Simulation summary

| Compound | Symmetry | Case | Functional | Remark | Result |
|---|---|---|---|---|---|
| C3 F1 La2 Na1 O9 | P-6m2 | Si_C (site 1 of 2), substituted fraction x = 1/9 | HSE06 | - | calculated largest spacing between adjacent energy levels near the Fermi level 6.048 eV; calculated occupied-unoccupied gap 6.048 eV |
| Fe4 La1 Ni5 Y2 | C2 | - | GGA-PBEsol | - | magnetization M 0.78 Bohr magnetons per atom |
| Mg2 N3 Ta1(010) surface | C2/m | 13.9-Å-thick slab | r²SCAN+rVV10 | - | E_vac − E_CBM 4.17 eV |
| SrCo2Ga2 | I4/mmm | (100) surface, 6.2 Å film | LDA | doubtful: it includes the strain energy of another functional's geometry | γ_surf 1.59 J/m^2 |
| Al2B3N5 | I-4m2 | In substituting for B (site 2 of 2), 6.67% In | LDA | - | calculated largest spacing between adjacent energy levels near the Fermi level 2.512 eV; calculated occupied-unoccupied gap 2.512 eV |
| Ba4Ga3Ge | Pmm2 | neutral Ba vacancy (next to 8 Ba, 5 Ga and 2 Ge), 32-atom cell, from the pure elements | GGA-PBEsol | - | formation energy 1.97 eV |
| Ge1 Rb2 Zn1(010) surface | Cmcm | 11.8-Å-thick slab | GGA-PBEsol | - | WF 2.47 eV |
| Bi1 Nb1 O4 | Cmc2_1 | - | LDA | - | reciprocal of the direction-averaged inverse hole effective mass 1.472 m₀ |